Sr2Hg4TlIn (space group R-3m)
functional: PET-OMAD-S (machine-learned potential)
formation energy: -0.44 eV/atom